{"formula": "YGa2", "sg": "P6/mmm", "case": "dilute Mn impurity", "xc": "r2SCAN", "heat of solution of Mn on Y's site [eV]": 0.97, "heat of solution of Mn on Y's site at saturation [eV]": 1.52, "change of volume by one atom of Mn on Y's site [Å³]": -5.0, "binding energy of Mn on Y's site with a vacancy [eV]": 0.26}